Calculated properties

Calculations on Zn2SbAs (space group No. 29) (temperature: 600, bands: hse06, carriers: holes, doping: 19) with phonons at Γ and the response to a field (r2SCAN+rVV10) yield a static permittivity, as AMSET was given it of 25.5 and a polar phonon's effective energy of 18 meV.
With r2SCAN, we obtain for KNbS2 (1 0 -1) (space group No. 11) a work function of 2.92 eV.